Calculated properties

Q: What does harmonic transition-state theory on RPBE//rev-vdW-DF2 give for the reaction Si3H8* → SiH3SiH2* + SiH3* on Ru/Si-terminated CsCl-type RuSi(110) precovered with 7.2 Cl per nm² (surface cell area 0.97 nm²) (remark: the surface itself rearranges; the layer rearranges into a higher form than its reference, and a lower one may exist; it may split as it lands; only an estimate, as no saddle converged)?
A: The log10 of the forward rate constant in s⁻¹ (200 °C) is 2.8, the log10 of the forward rate constant in s⁻¹ (300 °C) is 4.5 and the log10 of the forward rate constant in s⁻¹ (400 °C) is 5.7.

Task: estimate the rev-vdW-DF2//r2SCAN+rVV10 result for the reaction Hf* + 4 F* + 3 HCOOH(g) → Hf vacancy + HfF(HCOO)3(g) + 3 HF(g) at a top Hf atom (originally bonded to 6 F) on amorphous HfOF2 (1.39 nm² surface cell) (remark: r2SCAN+rVV10 missed its lab check on which materials etch; one site of one small amorphous model).
Answer: overall reaction energy per atom removed 2.88 eV

Task: estimate the RPBE//r2SCAN+rVV10 result for the reaction OH(surface) + HCl(g) → Cl(surface) + H2O(g) on MgO(111) (hydroxylated, initial bridging OH: 13.1 nm⁻², OH replaced by Cl: 9.8 nm⁻²) (0.92 nm² surface cell) (remark: not checked against measurements; a rebuilt layer, which a real surface needn't reach).
Answer: mean reaction energy (from zero up to this coverage) 0.12 eV and mean reaction energy (from 6.6 per nm² up to this coverage) -0.21 eV

Task: estimate the rev-vdW-DF2 result for substitutional Ag on the Mo site in freestanding 2H-MoTe2 monolayer (remark: not checked against measurements).
Answer: formation energy when neutral (from fcc Ag and bcc Mo) 3.79 eV

Task: estimate the harmonic transition-state theory on optB88-vdW//rev-vdW-DF2 result for CH3OH(ads) → CH3O(ads) + H(ads) on Ir(211) at a CH2CHCH2 precoverage of 1.8 nm⁻² (surface cell area 1.09 nm²) (remark: the same calculation in rev-vdW-DF2 missed its lab check on clean surfaces' barriers; any barrier to entering the layer is left out).
Answer: log10 of the reaction probability per collision from the gas (300 °C, if the layer doesn't block it) -0.2

Q: What does r2SCAN on HSE06 geometries give for molybdenum in an interstitial position in alpha-aluminium oxide (charge +2, spin 1, about S6 symmetry, nucleus: O with 4 Al at 1.86 to 1.99 Å, 3.3 Å from the atom with the most spin, mean of 6 alike) (remark: in a test radical the isotropic part was over 25% off the all-electron value)?
A: The isotropic ¹⁷O hyperfine coupling a is 0.36 MHz and the axial ¹⁷O hyperfine coupling b (A∥ = a + 2b) is -0.23 MHz.

Task: estimate the HSE06 hybrid DFT result for N on O's site next to N on O's site in ZrSiO4 [I41/amd] (charge +1, spin 1/2, about C1 symmetry, nucleus: Zr with 7 O at 2.10 to 2.29 Å and 1 N at 2.43 Å, 3.3 Å from the atom with the most spin) (remark: a lower, rearranged state exists; the isotropic part lacks core polarization).
Answer: axial ⁹¹Zr hyperfine coupling b (A∥ = a + 2b) -5.62 MHz

Task: estimate the HSE06 at r2SCAN's lattice result for a defect pair of a zinc substitutional on tin and hydrogen in an interstitial position in cassiterite (tin(IV) oxide) (C1-symmetric defect with net charge -1).
Answer: bond length H-O (at the defect) 0.978 Å and distance H···O (to the nearest acceptor that the defect's H faces) 1.963 Å

Q: What does HSE06 hybrid DFT give for the gallium–vacancy pair in α-germanium (lowest-energy configuration for each charge state)?
A: The lowest principal value of the elastic dipole (positive if it expands the crystal) (charge -2, Fermi level at the valence band top) is -10.3 eV, the middle principal value of the elastic dipole (positive if it expands the crystal) (charge -2, Fermi level at the valence band top) is -7.4 eV and the highest principal value of the elastic dipole (positive if it expands the crystal) (charge -2, Fermi level at the valence band top) is 0.4 eV.

Q: What does HISS give for Si substituting for Al, with H added, near the a-Al2O3/a-InGaZnO4 interface (within non-crystalline Al2O3, 0.9 Å from interface no. 1) (remark: one site in one model; shallow levels aren't counted; the passivant doesn't stay bonded at the defect)?
A: The stable charge across the gap of amorphous InGaZnO4 is 2 e.

Task: estimate the r2SCAN meta-GGA result for a Ga atom (bonded to 4 O; 3.88 Å from the defect) at an O vacancy (charge 0; the missing O was bonded to 1 In and 2 Ga; nearest metals Ga at 1.8 Å, In at 1.8 Å, Ga at 2.8 Å, Ga at 3.3 Å and Zn at 3.3 Å) in amorphous oxide with a metal composition of In:Ga:Zn = 1:3:2 (remark: such values missed their lab check; a learned potential made the glass).
Answer: quadrupole coupling C_Q of ⁷¹Ga 19.9 MHz and field-gradient asymmetry η 0.77

Task: estimate the r2SCAN+rVV10//rev-vdW-DF2 result for the reaction CO* → C* + O* on Al/Co-terminated CoAl(110) precovered with 6.6 O per nm² (surface cell area 0.91 nm²) (remark: the same calculation in rev-vdW-DF2 missed its lab check on clean surfaces' barriers; the energy of spin polarization is rev-vdW-DF2's; any barrier to entering the layer is left out; the slab's lower magnetic state isn't used).
Answer: energy of the transition state relative to the gas-phase reactant -0.94 eV